Calculated properties

Crystal; Space group; Case; Functional; Remark; Highest-frequency Γ mode without LO–TO splitting [cm-1]
delta′-NbN; P63/mmc; -; DFT-PBE; without LO-TO splitting; 636
ZrSn3S8; R-3m; uniaxial strain ∥ [0001]: +1.6%, transverse dimensions constant; r2SCAN+D3(BJ)-ATM; without LO-TO splitting; 332
TaMo; Pm-3m; -; MS2; without LO-TO splitting; 232
SnZnO2; P3m1; -; DFT-PBEsol; without LO-TO splitting; 473